Computed values

## amorphous InGaZnO4, O atom (bonded to 1 In, 1 Ga and 1 Zn; 1.78 Å from the defect) at interstitial H (charge -1; as a hydroxyl; nearest metals Zn at 2.4 Å, Ga at 2.7 Å, In at 2.8 Å, In at 2.9 Å and Zn at 3.3 Å)
HSE06 on r2SCAN geometries results
remark: such values missed their lab check; a learned potential made the glass; metals trap two of the electrons, and in HSE06 such forms are almost never as stable as charge +1; includes a lasting rearrangement of the glass
electric quadrupole coupling constant C_Q of the O-17 nucleus: -3.80 MHz

## a-SiO2 (4.1 OH/nm²), band of the O-H stretch of weakly hydrogen-bonded OH bonded to Si (one mode per cell) at the reacting site after the step O-H* + SiMe3Cl → O-SiMe3* + HCl, 1.5 nm² cell
r2SCAN+rVV10 results
remark: such values missed their lab check in r2SCAN+rVV10; one small patch, and a learned potential made the glass; the product may have lower forms; rough for a hydrogen-bonded group
anharmonicity-corrected wavenumber (Morse model): 3585 cm-1